{"compound": "Rb2PI5", "space_group": "I4mm", "method": "BLYP+D3(BJ)", "volume [Å³ per atom]": 43.1}
{"compound": "La2Sc2Si2N", "space_group": "I4/mmm", "method": "HSE06 hybrid DFT", "bulk modulus [GPa]": 87}